Calculated properties

Crystal, Space group, System, Method, Remark, Result, observed
Hf2ZrV2Se10, C2/m, "sheet, 2 layers", rVV10, -, work function Φ 5.7 eV, -
ZrSi2, Cmcm, "(100) surface plane, 3.7 Å film", DFT-PBEsol, doubtful, electronic DOS in a window of about ±0.2 eV centered on the Fermi energy 0.857 states/eV per atom, -
Ag2CuSnSe4, I-4, "(100) surface plane, 5.9 Å film", DFT-r2SCAN, -, electronic DOS in a window of about ±0.2 eV centered on the Fermi energy 0.461 states/eV per atom, -
Y3Rh2AgIn3, P31m, "neutral Rh-on-Y antisite, 27-atom cell, from the pure elements", SevenNet-0 (machine-learned potential), -, E_form 2.0 eV, -
SrLaCuTe3, Cmcm, "magnesium substitutional on copper, 1 in 6", DFT-r2SCAN, -, energy of substitution -0.4 eV, -
Au7CuIn2Sb2, C2/m, -, HISS, -, electronic DOS in a window of about ±0.4 eV centered on the Fermi energy 0.301 states/eV per atom, -
Y3Ni2CuAl3, P-62m, -, DFT-r2SCAN, -, formation energy -0.6 eV/atom, -
antifluorite Mg2Ge, -, -, evGW0@r2SCAN, -, calculated electronic band gap 0.5 eV, "band gap = 0.54 eV (antifluorite, 298 K)"